DFT results

When BeFeCo2 (Fm-3m) is calculated with DFT (r2SCAN) (remark: doubtful: it includes the strain energy of another functional's geometry), the ΔE_mix vs. Pm-3m BeCo and Pm-3m FeCo is 46.86 meV/atom.